Simulation summary

[r²SCAN] low-density amorphous InGaZnO4 (5.53 g/cm³), O atom (bonded to 1 In, 1 Ga and 1 Zn; 2.74 Å from the defect) at an O vacancy holding one H (charge -1; as H on metal; the missing O was bonded to 2 In and 1 Ga; nearest metals Ga at 2.0 Å, In at 2.6 Å, In at 2.9 Å, Ga at 2.9 Å and Zn at 3.3 Å) (remark: not checked against measurements; a learned potential made the glass; metals trap two of the electrons, and in HSE06 such forms are almost never as stable as charge +1; without the cell's charged background, about 0.2 eV higher per unit of positive charge; with the core hole its sign may differ): initial-state O 1s core-level binding energy shift relative to the O average in the defect-free film = -0.72 eV, O 1s binding energy shift without final-state effects, relative to the same atom in the absence of the defect = -0.07 eV